{"compound": "O interstitial at the SiO2/Si0.5Ge0.5(001) interface (Si0.5Ge0.5 strained to Si)", "system": "0.9 Å into the Si0.5Ge0.5 from interface 2, bonded to 2 Si at charge 0, bonded to 2 Si at charge -2, Fermi level at the VBM of Si0.5Ge0.5, against O2 molecules", "method": "HISS", "remark": "one site in one model; the defect moves or rebonds away from this site; not checked against measurements", "E_form(q = 0) [eV]": -3.98}
{"compound": "one Cl atom replacing one O atom in amorphous In-Ga-Zn oxide (In:Ga:Zn atomic ratio 10:1:1)", "system": "O site originally coordinated by two Ga (1.86, 1.87 Å) and one Zn (1.97 Å), Fermi level at the CBM, referenced to ½Cl2 and ½O2", "method": "HSE06 (relaxed in HSE06)", "remark": "a learned potential made the glass; not checked against measurements; one site in one model", "E_form, charge state +1 [eV]": 0.66}
{"compound": "CH3C(CH2)CH2 on the Hf/N-terminated (100) surface of HfN", "method": "optB88-vdW//rev-vdW-DF2", "remark": "the same calculation in rev-vdW-DF2 missed its lab check", "formation energy with CH4(g) and H2(g) as reference states [eV]": 1.88}
{"compound": "CH3NH(ads) on Pt(111)", "method": "r2SCAN+rVV10//rev-vdW-DF2", "remark": "the same calculation in rev-vdW-DF2 missed its lab check", "ΔEf (vs. CH4(g), NH3(g), H2(g)) [eV]": 0.55}